DFT results

Formula & Symmetry & Case & Theory & Remark & Result \\
\hline
trigonal NbSn₃S₈ & P3m1, trigonal & - & HSE06+D3(BJ) & - & density of states within about 0.4 eV of the Fermi level 0.148 states/eV per atom \\
cubic LiZrPtGa(110) slab & F-43m, cubic & 8.9 Å film & r²SCAN+rVV10 & - & work function 3.19 eV \\
tetragonal HfRh₂Al₅(100) slab & I4/mmm, tetragonal & 6.1 Å film & PBEsol & - & work function 4.55 eV \\
MgCd3Te2Se2 & Cmm2 & - & HSE06 & - & shear modulus (Hill average) 15.45 GPa; Young's modulus (Hill average) 41.50 GPa; energy of mixing from MgCd3Te4 and MgCd3Se4 in the P-43m structure 15.66 meV/atom; Poisson's ratio (Hill average) 0.343; longitudinal speed of sound in a polycrystal 3.559 km/s; transverse speed of sound in a polycrystal 1.738 km/s \\
orthorhombic CdGaNO(100) slab & Pca2₁, orthorhombic & 11.6 Å film & HSE06 & - & ionization energy 5.93 eV \\
monoclinic cesium bifluoride (CsHF₂) & C2/m, monoclinic & - & r²SCAN & - & volume 23.3 Å³/atom \\
monoclinic MgAgF₄ & P2₁/c, monoclinic & - & PBEsol & - & energy of formation -2.27 eV/atom \\
orthorhombic Co₄Ni & Immm, orthorhombic & - & LDA (VWN) & - & calculated band gap 0.00 eV \\
cubic CoSeS & P2₁3, cubic & sulfur-site oxygen (O(S)), 1 in 8 & PBEsol & - & density of states within about 0.4 eV of the Fermi level 0.710 states/eV per atom \\
CdZn2Te3 & Imm2 & (010) surface, 13.2 Å film & HISS & - & calculated band gap 2.57 eV \\
triclinic scandium(III) telluride (Sc₂Te₃) & P-1, triclinic & neutral scandium vacancy (V(Sc)) (site 1 of 2), 30-atom cell, Te-rich & HSE06 & doubtful: it includes the strain energy of another functional's geometry & defect formation energy 1.23 eV \\
tetragonal zirconium germanate (ZrGeO₄) & I4₁/a, tetragonal & - & HSE06 & - & elastic constant C44 80.46 GPa; Poisson's ratio (Hill average) 0.312; longitudinal speed of sound in a polycrystal 7.745 km/s; transverse speed of sound in a polycrystal 4.051 km/s; elastic Debye temperature 618.2 K \\
tetragonal CaLa₂Zn₃ & P4/mmm, tetragonal & neutral zinc antisite on the lanthanum site (Zn(La)), 24-atom cell, from the pure elements & PET-OMat-S (machine-learned potential) & - & defect formation energy 0.93 eV \\
orthorhombic In₂Al₂P₃As & Cmm2, orthorhombic & neutral arsenic vacancy (V(As)), 32-atom cell & r²SCAN & - & net spin moment of the cell 1 μB; largest spin moment on one atom 0.111 μB \\
In3SeF7 & - & neutral F vacancy (site 1 of 3) in a sheet, 33-atom cell & r²SCAN & doubtful & ionization energy 4.36 eV \\
trigonal ScGa₂Al₃N₆ & P3m1, trigonal & nitrogen-site oxygen (O(N)) (site 4 of 6), 1 in 18 & r²SCAN & - & lattice constant a 3.181 Å; lattice constant c 15.69 Å; mean distance from the doped site to its 4 nearest neighbours 2.044 Å; change in volume per atom 0.792 % \\